We ran DD-r²SCAN on the (Ca(La) + Ca(La)) complex in rhombohedral lanthanum aluminate [R-3c] (energetically preferred configuration in each charge state) (remark: not checked against measurements) and found that its ε(0/−1) − E_v is 0.98 eV.

We ran CCSD(T)//ωB97X-D3(BJ) on the gas-phase protolysis SiCl(CH3)3 + CH3CH2OH → SiCl(CH3)2(OCH2CH3) + CH4 (remark: the same calculation in ωB97M-V missed its lab check on activation energies) and found that its activation enthalpy at 298 K relative to the separated reactants on the singlet surface is 158.8 kJ mol⁻¹.

When an O atom (bonded to 1 In and 2 Ga; 3.48 Å from the defect) at an O vacancy (charge +2; the missing O was bonded to 2 Ga and 1 Zn; nearest metals Ga at 1.7 Å, Ga at 2.3 Å, Zn at 2.5 Å, Ga at 3.4 Å and Zn at 3.7 Å) in amorphous multicomponent oxide with In, Ga and Zn cations in a mole ratio of 2:3:1 is calculated with r2SCAN (remark: such values missed their lab check; a learned potential made the glass; includes a lasting rearrangement of the glass), the C_Q(¹⁷O) is -4.07 MHz and the asymmetry parameter η of the electric field gradient tensor is 0.66.

When the reaction Al-N + HCl → Al-Cl + H-N of one molecule with one Al-N bond in amorphous Al3O3N network (at one 1.87 Å Al–N bond selected for a low transition-state energy, attacked Al coordinated by 2 O and 2 N, leaving N by 4 Al at 82°, 110° and 156° to that bond) is calculated with PBE0-D3(BJ) on r²SCAN+rVV10 geometries (remark: the same calculation in r2SCAN+rVV10 missed its lab check on reaction energies; a learned potential made the glass; other bonds change too; the search is unsure in glasses with a metal; the molecule falls apart with no barrier), the energy of reaction from the separated gas molecule and glass, negative when energetically favored is 0.06 eV.

We ran r²SCAN-D4/SMD//B3LYP-D4 on the aqueous cleavage of the Zn-O bond of Zn(OH)(H2O)2-OSn(OH)3 (a cluster model of an oxide of In, Ga, Zn or Sn, such as IGZO or ITO) by H2O2 (keeping its O-O bond) (3 additional explicit waters, etchant concentration 1 mol/L, via initial coordination of the entering group to the metal) (remark: this method missed its lab check; in ωB97M-V/SMD it lies below a neighboring minimum, so is no barrier from that side; includes the metal's uptake of water; the metal may hold too few waters; forms with a further bridge, which can be much lower, were left out) and found that its TS2 free energy referenced to the free reactants (H-transfer step, T = 25 °C) is -112.1 kJ mol⁻¹.

We ran r²SCAN ΔSCF on r²SCAN+rVV10 geometries on an O atom (bonded to Ru) of intact adsorbed RuO4 on clean Al(111) surface (adsorbate coverage of 0.91 per nm²) (remark: not checked against measurements; at best metastable, as a reacted form is lower; a charge-transfer final state, so the main line may lie higher) and found that its O 1s BE shift (after adding the work function of the surface without adsorbates, reference: O attached to Ru in RuO4 vapor) is -5.64 eV and its electronic relaxation part of the work-function-corrected oxygen 1s XPS shift vs. O attached to Ru in RuO4 vapour (Φ of the adsorbate-free surface added) is -3.34 eV.

When an O atom (bonded to 2 In and 2 Ga; 2.50 Å from the defect) at an O vacancy with one H 2.1 Å away (charge -1; as H on metal; the missing O was bonded to 1 In and 3 Zn; the metals nearest to the vacant site are Zn at 1.6 Å, Zn at 1.9 Å, In at 2.0 Å, Zn at 2.7 Å and Zn at 3.3 Å) in amorphous In-Ga-Zn oxide (In:Ga:Zn = 3:1:1) is calculated with LAK on r²SCAN geometries (remark: such values missed their lab check; a learned potential made the glass; it may ionize in a larger cell; metals trap two of the electrons, and in HSE06 such forms are almost never as stable as charge +1), the C_Q(¹⁷O) is 2.11 MHz.

We ran r²SCAN+rVV10//rev-vdW-DF2 on the reaction Ir(EtCp)(cod)* + O* → Ir(EtCp)* + cyclo[CH(O)CH2CH2CHCHCH2CH2CH]* on Ir(211) (cod: 1,5-cyclooctadiene) (remark: this method puts whole depositions too far uphill; an adsorbate's ring lies on the surface, and has nearly left its metal) and found that its ΔE_rxn (species adsorbed separately) is -0.64 eV.

When a surface N atom (bonded to 2 H and Si, and to Al of the adsorbate; donating an H bond to N; level with the adsorbate-free surface's top heavy atom) beside intact adsorbed AlMe2(OiPr) on Si(100)-(2×1):H,NH2 with one of each on every dimer and all NH2 along the same edge of the row (adsorbate coverage of 0.85 per nm²) is calculated with r²SCAN+rVV10, the N-H bond length (min) is 1.02 Å, the length of the longest nitrogen–hydrogen bond is 1.03 Å, the nitrogen–silicon bond length is 1.82 Å, the distance from surface N to the bonded Al atom of the adsorbate is 2.02 Å and the H···N distance of the donated hydrogen bond is 2.24 Å.

When an O atom (bonded to 4 In at 2.09 to 2.21 Å) in amorphous In2O3 (defect-free, quenched sample 5) is calculated with LAK on r²SCAN geometries (remark: such values missed their lab check; a learned potential made the glass), the C_Q(¹⁷O) is 1.54 MHz.

When the first transition state in the aqueous oxidation of the Si-P bond of Si(OH)3-PH2 (a cluster model of phosphorus-doped silicon) by H2O2 (3 further explicit waters, etchant at 1 mol/L, multistep oxidation; at this point: Si-O forms and H transfer) is calculated with B3LYP-D4/C-PCM, the interatomic distance r(Si-P) for the bond to the departing group is 2.282 Å, the magnitude of the imaginary frequency ν‡ is 512 cm^-1, the r(Si–O, forming) is 1.960 Å and the attack angle relative to the bond to the leaving group is 86 degrees.

When a Ga atom (bonded to 4 O; 2.21 Å from the defect) at an O vacancy (charge 0; the missing O was bonded to 3 Ga; nearest metals Ga at 2.2 Å, Ga at 2.3 Å, Ga at 2.3 Å, Zn at 2.8 Å and Ga at 3.1 Å) in amorphous multicomponent oxide with In, Ga and Zn cations in a mole ratio of 1:4:1 is calculated with LAK on r²SCAN geometries (remark: such values missed their lab check; a learned potential made the glass; includes a lasting rearrangement of the glass), the nuclear quadrupole coupling constant C_Q of ⁷¹Ga is 24.8 MHz.